alpha-quartz SiO2 (P3221), As on Si's site next to B on Si's site, charge 0, C1 symmetry, local vibrational mode: the 2nd highest of 3, in a phonon gap by HSE06 at r2SCAN's lattice (remark: its lab check passed, but had no case like this; the structure may be metastable in r2SCAN) → harmonic frequency 952 cm-1